Simulation summary

ZrHfS<sub>3</sub>Se (space group Cm, no. 8) / optPBE-vdW / mean atomic volume 24.2 Å^3/atom
SnCuCo<sub>2</sub> (space group P4/mmm, no. 123) / PBEsol+DMFT / max. long-lived d moment (PM state) 0.546 Bohr magnetons / largest instantaneous d-shell moment m<sub>inst</sub> 1.453 Bohr magnetons / mass enhancement m*/m 1.980
Ca<sub>4</sub>N<sub>2</sub>HBr (space group R-3m, no. 166) / r2SCAN+SOC (remark: doubtful) / direction-averaged hole mass m<sub>h</sub> (harmonic mean) 2.913 m₀
Ti<sub>2</sub>TaSiC<sub>4</sub> (space group P3m1, no. 156) / HSE06 / ΔH<sub>f</sub> -0.18 eV/atom
HgPb<sub>2</sub>Mg<sub>3</sub>S<sub>6</sub> (space group P3m1, no. 156), using the Mg<sub>3</sub>Cd<sub>2</sub>HgS<sub>6</sub> cell parameters / HSE06 / lowest optical phonon frequency at Γ (imaginary shown as negative) -38.69 cm⁻¹
PtZrS<sub>2</sub>Se<sub>2</sub> (space group C2/m, no. 12) / r2SCAN+rVV10 / lowest optical phonon frequency at Γ (imaginary shown as negative) -100.1 cm⁻¹
Cu<sub>4</sub>Ti<sub>3</sub> (space group I4/mmm, no. 139), (001) biaxial strain, ε = +1% / PET-OMat-S (machine-learned potential) (remark: without LO-TO splitting) / maximum zone-center phonon frequency (no LO-TO splitting) 312 cm⁻¹
Ga<sub>2</sub>Cr<sub>5</sub>Zr (space group P-4m2, no. 115) / LDA / near-Fermi-level density of states (DOS, window half-width ≈ 0.2 eV) 0.921 states/eV per atom